Computed values

formula & symmetry & system & method & remark & result \\
\hline
Sc3PdAl2 & Fd-3m & - & DFT-r2SCAN & - & D$_{calc}$ 4.25 g/cc; E$_{compound}$ − E$_{competing}$ phases 15 meV atom⁻¹; energy of cohesion 4.52 eV/atom; N(E$_F$) 0.71 per eV per atom \\
IrSiS & P21/c & neutral Ir vacancy, Ir-rich & r2SCANh & - & E$_f$ 4.3 eV \\
SnW$_{13}$V$_3$As & I4mm & - & DFT-PBEsol & - & rigidity modulus 108 GPa; Young's modulus of elasticity 282 GPa \\
Al$_2$Ga$_4$O$_9$(100) slab & C2/m & - & the study of adsorption in HSE06 (starting from r2SCAN's structures) & at this coverage & HSE06-calculated hydrogen adsorption energy ΔE_H 1.73 eV \\